With rev-vdW-DF2, we obtain for an ordered monolayer of the aminosilane C6H17NSi (O-H* + R-SiMe2(NMe2) → O-SiMe2R* + HNMe2, R = ethyl) on hydroxylated (0001) surface of α-Al₂O₃ with a bridging OH coverage of 15.3 per nm² (surface density 2.56 molecules per nm², 2 in each cell) (remark: this kind of calculation missed its lab check; such changes were mostly too negative) a WF shift vs. uncoated substrate (flat-band vacuum-level step) of 0.33 eV.
Calculations on an ordered monolayer of the carboxylic acid C11H5F17O2 (R-COOH → RCOO* + H*, R = 1H,1H,2H,2H-perfluorodecyl, H* on a surface anion) on clean (001) surface of monoclinic HfO₂ (surface density 2.53 molecules per nm², 2 in each cell) with optB88-vdW on rev-vdW-DF2 geometries (remark: this kind of calculation missed its lab check; such changes were mostly too negative; includes a rearrangement of the surface) yield a WF shift vs. uncoated substrate (flat-band vacuum-level step) of -0.96 eV.